Ga₃Cd₄Cu₂LiSe₁₀ [C2], indium atom occupying a cadmium lattice site by derived from HSE06, and from a hydrogen-like model (on r2SCAN's band mass), and from the study of a defect (r2SCAN, against HSE06's band edges) -> formation energy of the ionised donor at the conduction-band bottom 0.12 eV
YLi₂SiN₃ [C2/m] by HSE06 -> theoretical band gap 3.6 eV
Ga₈Mg₇GeSe₁₂S₈ [P3m1] by HSE06+D3 -> net magnetic moment 0.0 μB/atom
Na₂CaC₂O₆ [P4̄] by r2SCAN -> net magnetic moment 0.0 μB/atom
Mo₂Ra₃O₉ [Cm] by r2SCAN+U -> density 7.73 g/cm³, energy above competing phases 21 meV/atom
RhLi₂Sb [F4̄3m] by r2SCAN+rVV10 -> net magnetic moment 0.0 μB/atom
Rb2KMg2F7 [I4/mmm] by r2SCAN+rVV10 -> density 3.76 g/cm³, energy above competing phases 1 meV/atom, cohesive energy 4.54 eV/atom
AlHf₂C MAX phase [P6₃/mmc] by r2SCAN -> bulk modulus 145 GPa
Bi6Te2S [P-3m1] by r2SCAN+D4 -> formation energy -0.2 eV/atom
RaLaTi2O6 [Pm-3m] by r2SCAN+rVV10 -> volume 13 Å³/atom
Ta₂Ba₂O₇ [Cmcm], (010) surface by r2SCAN -> surface energy 0.4 J/m2
IrY₈ [P3̄m1] by PBEsol -> theoretical band gap 0.0 eV
PbBe₄Hf₁₂Si₈Te₄ [C2/m] by r2SCAN+rVV10 -> bulk modulus 92 GPa
Si3O6S [P21], (010) surface by r2SCAN (remark: may be polar) -> surface energy 1.6 J/m2
In₈Rh₈RuNi₇Mg₈ [I4̄m2] by r2SCAN -> density 8.44 g/cm³, energy above competing phases 19 meV/atom, cohesive energy 3.98 eV/atom, states at Fermi level 0.33 per eV per atom
Be₁₃Se₁₅ [Cm] by HSE06 -> theoretical least direct gap 1.31 eV